First-principles data

Calculations on Si replacing Al adjacent to a H interstitial in sapphire (Al2O3) (total magnetization (μB): 0 for q = +2, 1 for q = +1) with HSE06 (remark: it has rearranged away from the named sites; one charge is never the lowest (negative U); the pair isn't bound at some charges; such values missed their lab check) yield a relaxation energy in charge state +2, from the equilibrium geometry of charge state +1 of 4.32 eV.
Calculations on a substitutional Au dopant adjacent to the Si self-interstitial in c-Si (μ_tot(q = 0) = 1 μB, μ_tot(q = -1) = 0 μB, q = 0 in a metastable atomic configuration) with HSE06 (remark: it has rearranged away from the named sites; one charge is never the lowest (negative U); such values missed their lab check) yield a relaxation energy in charge state 0, from the equilibrium geometry of charge state -1 of 0.35 eV and a relaxation energy in charge state -1, from the equilibrium geometry of charge state 0 of 0.37 eV.
With HISS, we obtain for Tc on Al's site in wurtzite AlN [P63mc] (net spin 4 μB at charge 0 and 5 μB at charge -1, in a metastable form at charge 0) (remark: such values missed their lab check) a relaxation energy in charge state 0, from the equilibrium geometry of charge state -1 of 0.97 eV, a S (q = 0, from the q = -1 geometry) of 20, a 1D effective phonon energy ħΩ, charge 0, 0/-1 CCD of 42 meV, a relaxation energy in charge state -1, from the equilibrium geometry of charge state 0 of 1.01 eV, a S (q = -1, from the q = 0 geometry) of 22 and a 1D effective phonon energy ħΩ, charge -1, 0/-1 CCD of 40 meV.